We ran rev-vdW-DF2 on the band of the antisymmetric Si-O stretch of OH bonded to Si (mixed with the bend of OH bonded to Si; 2 modes per cell) at the reacting site before the step O-H* + HfCl4 → O-HfCl3* + HCl on α-quartz SiO<sub>2</sub>(0001) with 9.7 geminal silanols per nm² (1.4 nm² supercell) and found that its average length of the stretching bonds is 1.637 Å.